the reaction MoO2Br* → MoO2* + Br* on Mo(110) | RPBE//rev-vdW-DF2 (remark: an earlier saddle may be higher) | E_TS − E_IS, with the adsorbed reactant as initial state 0.22 eV
EtCpH* → EtCp* + H* on the Ru(0001) surface, EtCpH: 1-ethylcyclopentadiene | r2SCAN+rVV10//rev-vdW-DF2 (remark: the same calculation in rev-vdW-DF2 missed its lab check) | E_TS − E_IS, with the adsorbed reactant as initial state 0.31 eV | energy of the activated complex relative to the reactant in the gas phase -2.55 eV
decomposition of AlH(CH₃)₂* to AlH(CH₃)* + CH₃* on the (110) face of NiAl terminated by both aluminum and nickel and carrying 12.8 Al adatoms per square nanometer, periodic surface cell of 0.94 square nanometres | rev-vdW-DF2 (remark: this method missed its lab check on clean surfaces' barriers; the surface itself rearranges) | E_TS − E_IS, with the adsorbed reactant as initial state 0.27 eV | energy of the activated complex relative to the reactant in the gas phase -1.11 eV | ΔE_TS relative to the clean surface (gas-phase reference for both) 0.29 eV
splitting of adsorbed H₂ into 2 adsorbed hydrogen atoms on the iridium (111) surface carrying 7.8 CH species per square nanometer, periodic surface cell of 1.03 square nanometres | optB88-vdW//rev-vdW-DF2 (remark: the same calculation in rev-vdW-DF2 missed its lab check on clean surfaces' barriers; a stray imaginary mode, so a lower structure may lie near; the saddle is mainly another motion than the bond's breaking) | E_TS − E_IS, with the adsorbed reactant as initial state 0.36 eV | reverse barrier referenced to the products adsorbed separately 0.81 eV | energy of the activated complex relative to the reactant in the gas phase 0.19 eV
the reaction CH2NC* → CHNC* + H* on Co/Si-terminated CoSi(100) | r2SCAN+rVV10//rev-vdW-DF2 (remark: the same calculation in rev-vdW-DF2 missed its lab check; the slab's lower magnetic state isn't used) | E_TS − E_IS, with the adsorbed reactant as initial state 0.43 eV
CHF₂(ads) → CF₂(ads) + H(ads) on the Rh(111) surface | rev-vdW-DF2 (remark: this method missed its lab check) | E_TS − E_IS, with the adsorbed reactant as initial state 0.35 eV
Mo(HCl)(NH₂)Cl_ads → Mo(NH₂)Cl_ads + HCl_ads on Mo₂N(001) (β phase, Mo/N surface termination) | rev-vdW-DF2 (remark: this method missed its lab check; only an estimate, as no saddle converged) | E_TS − E_IS, with the adsorbed reactant as initial state 0.13 eV
formation of N(CH₃)₂* and SiH₃* from SiH₃N(CH₃)₂* on (021)-oriented C49-TiSi₂ with silicon termination (axis convention a < c < b) | RPBE//rev-vdW-DF2 (remark: the surface itself rearranges; the barrier may be too low, as DFT didn't follow the whole path) | E_TS − E_IS, with the adsorbed reactant as initial state 0.57 eV | energy of the activated complex relative to the reactant in the gas phase 0.55 eV